First-principles data

PBEsol ΔSCF on r2SCAN+rVV10 geometries predicts that a surface Co atom (bonded to 9 Co, and to S of the adsorbate; level with the adsorbate-free surface's top heavy atom) beside reacted MeSO3H (split into CH3O2S (on Co) and OH (on Co)) on bare Co(0001) surface (coverage 1.19 × 10¹⁴ cm⁻²) (remark: its lab check passed, but had no case like this; other products may be lower; about the mean of a spin-split line) has a binding energy offset of the cobalt 2p3/2 photoemission peak from the substrate's own peak of -0.07 eV.
RPBE ΔSCF on r2SCAN+rVV10 geometries predicts that a surface Co atom (bonded to 7 Si, and to In of the adsorbate; 0.6 Å below the adsorbate-free surface's top heavy atom) beside reacted InCl3 (split into Cl2In (on Co and Si) and Cl (on Co and Si)) on CoSi2(111) without adsorbates, its outer trilayer consisting of one Co plane between two Si planes (coverage 0.91 × 10¹⁴ cm⁻²) (remark: its lab check passed, but had no case like this; other products may be lower) has a binding energy offset of the cobalt 2p3/2 photoemission peak from the substrate's own peak of -0.15 eV.